First-principles data

When NbZr2Hf2S10 (P-3m1) is calculated with r²SCAN-L, the near-Fermi-level density of states (DOS, window half-width ≈ 0.4 eV) is 0.203 states/eV per atom. When neutral antisite Se on the Te sublattice (next to 1 Ga and 5 In) in GaIn2Te2Se (I4mm) (supercell of 30 atoms) is calculated with r²SCAN+D3(BJ), the near-Fermi-level density of states (DOS, window half-width ≈ 0.4 eV) is 0.412 states/eV per atom. When Ta2NbRu (Fm-3m) is calculated with r²SCAN+SOC, the near-Fermi-level density of states (DOS, window half-width ≈ 0.4 eV) is 0.640 states/eV per atom. We ran TM on a neutral C vacancy in TaNbCN (P63mc) (32-atom cell) and found that its near-Fermi-level density of states (DOS, window half-width ≈ 0.4 eV) is 0.325 states/eV per atom. We ran r²SCAN on a neutral Cu-on-La antisite in La2PdCu3Ge4 (P-4m2) (30-atom cell) and found that its near-Fermi-level density of states (DOS, window half-width ≈ 0.4 eV) is 0.426 states/eV per atom. When AlHf2 (I4/mcm) is calculated with PBEsol, the near-Fermi-level density of states (DOS, window half-width ≈ 0.4 eV) is 1.077 states/eV per atom. When a neutral Ti monovacancy (next to 1 C and 5 N) in VTi5C3N3 (Pm) (supercell of 24 atoms) is calculated with HSEsol, the near-Fermi-level density of states (DOS, window half-width ≈ 0.4 eV) is 0.199 states/eV per atom. When a Zr atom occupying a Hf lattice site (next to 12 Al, 1 Hf and 3 Ti) in Al8TiHf3 (R3m) (1 of 12 replaced) is calculated with r²SCAN, the near-Fermi-level density of states (DOS, window half-width ≈ 0.4 eV) is 0.359 states/eV per atom. When a Ti atom occupying a Hf lattice site in WNb3HfC5 (R3m) (1 of 4 replaced) is calculated with PBEsol (remark: doubtful: the cells may differ in a second way, such as a distortion that only some of them made, so their differences needn't come from the stated change), the near-Fermi-level density of states (DOS, window half-width ≈ 0.4 eV) is 0.334 states/eV per atom. When Sn4CoMn (C2/m) is calculated with vdW-DF2 (remark: doubtful), the near-Fermi-level density of states (DOS, window half-width ≈ 0.4 eV) is 0.574 states/eV per atom, the spin polarization near the Fermi level is -5.65 % and the max. atomic spin moment m_s is 3.664 μB. When a Cu atom occupying a Rh lattice site in CoRh2ScC (P4/mmm) (1 of 12 replaced) is calculated with r²SCAN+SOC, the near-Fermi-level density of states (DOS, window half-width ≈ 0.4 eV) is 0.426 states/eV per atom. We ran r²SCAN on a neutral Al-on-Co antisite in CoNi2CuAl4 (P4mm) (32-atom cell) and found that its near-Fermi-level density of states (DOS, window half-width ≈ 0.4 eV) is 0.308 states/eV per atom, its spin polarization near the Fermi level is -3.38 %, its M_tot per cell is 1.971 μB and its max. atomic spin moment m_s is 0.903 μB.